Simulation summary

Within r²SCAN+D3(BJ), PbSnP2 [R3m] (+3% biaxial strain in the (0001) plane) is found to have a calculated energy band gap of 0.48 eV.

AlGa₅In₂P₈ [P3m1] (+3% uniaxial strain along [1-100]) was studied in HSE06@PBE, where its calculated energy band gap equals 1.19 eV.

Mo2SSe3 [P3m1] was studied in optB86b-vdW, where its calculated energy band gap equals 0.77 eV.

Within GW (G₀W₀@PBEsol), ZrHf₃O₈ [Amm2] is found to have a calculated energy band gap of 6.04 eV.